Simulation summary

Task: estimate the HSE06 on r2SCAN geometries result for an O atom (bonded to 2 Ga and 1 Zn; 3.26 Å from the defect) at interstitial H (charge +1; as a hydroxyl; nearest metals Zn at 2.4 Å, Zn at 2.5 Å, In at 2.7 Å, Ga at 3.5 Å and In at 3.6 Å) in amorphous InGaZnO4 of low density (5.24 g/cm³) (remark: such values missed their lab check; a learned potential made the glass).
Answer: oxygen-17 quadrupolar coupling C_Q 4.00 MHz

Task: estimate the HSE06 on r2SCAN geometries result for an O atom (bonded to 1 In, 1 Ga and 1 Zn; 2.90 Å from the defect) at an O vacancy holding one H (charge -1; as H on metal; the missing O was bonded to 2 In, 1 Ga and 1 Zn; nearest metals Ga at 1.8 Å, In at 1.9 Å, Zn at 2.6 Å, In at 3.0 Å and Ga at 3.6 Å) in In-Ga-Zn oxide (amorphous, 1:3:2 metal atomic ratio) (remark: such values missed their lab check; a learned potential made the glass; it may ionize in a larger cell; metals trap two of the electrons, and in HSE06 such forms are almost never as stable as charge +1).
Answer: oxygen-17 quadrupolar coupling C_Q 5.43 MHz

Q: What does HSE06 on r2SCAN geometries give for an O atom (bonded to 3 In and 1 Zn at 2.02 to 2.32 Å) in In-Ga-Zn oxide (amorphous, 4:1:1 metal atomic ratio) (undefected host, quenched structure no. 2) (remark: such values missed their lab check; a learned potential made the glass; the sign means little, as η is near 1)?
A: The oxygen-17 quadrupolar coupling C_Q is 3.22 MHz.

Q: What does HSE06 on r2SCAN geometries give for an O atom (neighbours Ga at 1.84 Å (which has 4 O), Ga at 1.90 Å (4 O), Ga at 2.01 Å (5 O); 3.74 Å from the defect) at interstitial H (charge -1; as H on metal; nearest metals Ga at 1.5 Å, Ga at 1.9 Å, Ga at 2.9 Å, Ga at 3.2 Å and Ga at 3.3 Å) in non-crystalline Ga2O3 (remark: such values missed their lab check; a learned potential made the glass; usually not the lowest form at this charge)?
A: The oxygen-17 quadrupolar coupling C_Q is 4.59 MHz and the asymmetry ηQ of the quadrupole coupling tensor is 0.60.

Q: What does r2SCAN give for an O atom (neighbours Ga at 1.96 Å (which has 4 O), Ga at 1.97 Å (5 O), In at 2.43 Å (6 O), In at 2.44 Å (7 O); 2.55 Å from the defect) at interstitial H (charge -1; as H on metal; nearest metals Ga at 1.7 Å, In at 1.9 Å, In at 3.0 Å, Ga at 3.0 Å and In at 3.2 Å) in amorphous In-Ga-Zn oxide (In:Ga:Zn = 2:1:2) (remark: such values missed their lab check; a learned potential made the glass; usually not the lowest form at this charge)?
A: The oxygen-17 quadrupolar coupling C_Q is -2.93 MHz and the asymmetry ηQ of the quadrupole coupling tensor is 0.64.

Q: What does LAK on r2SCAN geometries give for an O atom (bonded to 1 In, 2 Ga and 1 Zn at 1.89 to 2.29 Å) in In-Ga-Zn oxide (amorphous, 1:1:2 metal atomic ratio) (undefected host, quenched structure no. 1) (remark: such values missed their lab check; a learned potential made the glass)?
A: The oxygen-17 quadrupolar coupling C_Q is -4.22 MHz.

Task: estimate the r2SCAN result for an O atom (bonded to 3 In and 1 Zn at 1.94 to 2.25 Å) in In-Ga-Zn oxide (amorphous, 3:1:2 metal atomic ratio) (undefected host, quenched structure no. 4) (remark: such values missed their lab check; a learned potential made the glass).
Answer: oxygen-17 quadrupolar coupling C_Q 1.35 MHz and asymmetry ηQ of the quadrupole coupling tensor 0.72

Task: estimate the LAK on r2SCAN geometries result for an O atom (bonded to 3 In and 1 Zn; 3.77 Å from the defect) at an O vacancy (charge +2; the missing O was bonded to 3 In; nearest metals In at 2.2 Å, In at 2.2 Å, In at 2.7 Å, In at 3.4 Å and In at 3.6 Å) in In-Ga-Zn oxide (amorphous, 3:1:1 metal atomic ratio) (remark: such values missed their lab check; a learned potential made the glass; includes a lasting rearrangement of the glass).
Answer: oxygen-17 quadrupolar coupling C_Q -0.69 MHz

Q: What does r2SCAN give for an O atom (bonded to 4 Zn; 3.13 Å from the defect) at interstitial H (charge -1; as a hydroxyl; nearest metals Zn at 2.3 Å, Zn at 2.4 Å, Zn at 2.5 Å, Zn at 2.7 Å and Zn at 2.9 Å) in amorphous In-Zn mixed oxide with a molar In-to-Zn ratio of 1:3 (remark: such values missed their lab check; a learned potential made the glass; it may ionize in a larger cell; metals trap two of the electrons, and in HSE06 such forms are almost never as stable as charge +1; includes a lasting rearrangement of the glass)?
A: The oxygen-17 quadrupolar coupling C_Q is 0.97 MHz and the asymmetry ηQ of the quadrupole coupling tensor is 0.28.

Q: What does HSE06 on r2SCAN geometries give for an O atom (bonded to 2 In and 1 Ga; 2.57 Å from the defect) at interstitial H (charge +1; as a hydroxyl; nearest metals Zn at 2.4 Å, Ga at 2.5 Å, In at 2.7 Å, Zn at 2.8 Å and Ga at 3.1 Å) in In-Ga-Zn oxide (amorphous, 2:1:1 metal atomic ratio) (remark: such values missed their lab check; a learned potential made the glass)?
A: The oxygen-17 quadrupolar coupling C_Q is 3.57 MHz.

Q: What does LAK on r2SCAN geometries give for an O atom (bonded to 1 In and 3 Ga; 3.90 Å from the defect) at interstitial H (charge -1; as a hydroxyl; nearest metals Zn at 2.5 Å, In at 2.7 Å, In at 2.8 Å, Ga at 2.9 Å and Zn at 2.9 Å) in amorphous In-Ga-Zn oxide (In:Ga:Zn = 2:2:1) (remark: such values missed their lab check; a learned potential made the glass; it may ionize in a larger cell; metals trap two of the electrons, and in HSE06 such forms are almost never as stable as charge +1; includes a lasting rearrangement of the glass)?
A: The oxygen-17 quadrupolar coupling C_Q is 2.14 MHz.